gaseous SbBr2(NH2)⁺, doublet, cation of: amidodibromoantimony
functional: ωB97X-D3(BJ)
centre-to-ligand Sb–Br distance: 2.405 angstrom
distance between Sb and N: 1.975 angstrom
bromine–antimony–bromine angle: 109 deg
Br–Sb–N angle: 103 deg

gaseous SbBr3
functional: PBE0-D3(BJ)
interatomic distance between the central antimony atom and the bromine atom of the ligand: 2.493 angstrom
q(Sb) of the central atom, IAO: 0.87 e
Bader charge of the central Sb atom: 1.36 e